Simulation summary

r2SCAN gives the alpha-Al₂SrO₄(0 1 0) surface a surface energy of 1.48 J/m2. r2SCAN predicts that AlMoZr (#38) has a resistivity at 300 K of a square wire 8 nm wide in r2SCAN, with any correction for spin-orbit coupling of 126.0 μΩ cm, a Drude lifetime of the electrons at 300 K in r2SCAN, with any correction for spin-orbit coupling of 8.1 fs, a phonon-limited resistivity at 77 K by Ziman's formula in r2SCAN, with any correction for spin-orbit coupling of 16.29 μΩ cm, a plasma energy in r2SCAN, with any correction for spin-orbit coupling of 2.31 eV, a rise of the phonon-limited resistivity with temperature at 300 K of 0.368 % per K and a ratio of the highest to the lowest resistivity by direction in r2SCAN, with any correction for spin-orbit coupling of 1.22. LDA predicts that the ScGe₂(1 3 1) surface (#63) has a work function of 4.22 eV. r2SCAN predicts that NiTm₃Si₃ (#12) has a volume of 18.7 Å³/atom. r2SCAN predicts that the CsTe₂O₆(022̄1) surface (#166) has a surface energy of 0.71 J/m2. G₀W₀@r2SCAN gives RhTe (#194) a lifetime of electrons at 2 eV by G0W0 of 4.3 fs, an inelastic mean free path of electrons at 2 eV by G0W0 of 2.6 nm, an inelastic mean free path of electrons at 5 eV by G0W0 of 2.3 nm, a lifetime of holes at 2 eV by G0W0 of 4.6 fs and an inelastic mean free path of holes at 2 eV by G0W0 of 0.97 nm. r2SCAN+rVV10 predicts that Mg₃Te₂Se (#9) has a density of 3.67 g/cm³, an energy above competing phases of 18 meV/atom and a cohesive energy of 3.35 eV/atom. As measured, FeSi (P213) has a formation enthalpy of -78.659 kJ/mol (298 K). r2SCAN gives epsilon-FeSi (ISPIN = 1) a formation energy of -0.27 eV/atom. HSE06+D3 predicts that Ge₂Se₃ (#166) (remark: without scattering by electrons; metallic, and in good metals electrons carry most of the heat; the lattice part leaves out scattering by electrons, so may be too high) has a lattice thermal conductivity along a at 300 K by the Boltzmann equation in HSE06 of 4.39 W/(m K), a lattice thermal conductivity along b at 300 K by the Boltzmann equation in HSE06 of 4.39 W/(m K), a lattice thermal conductivity along c at 300 K by the Boltzmann equation in HSE06 of 0.95 W/(m K), a lattice thermal conductivity in its best direction at 300 K by the Boltzmann equation in HSE06 of 4.39 W/(m K) and a mean lattice thermal conductivity with one isotope of each element at 300 K by the Boltzmann equation in HSE06 of 3.30 W/(m K). HSE06 gives kesterite SnZnAg₂S₄ a formation energy of -0.51 eV/atom. r2SCAN+U predicts that Ga₂Mg₃Se₆ (#146) has a net magnetic moment of 0.00 μB/atom. r2SCANh predicts that AlZn₂CuTe₄ (#121) has a net magnetic moment of 0.00 μB/atom.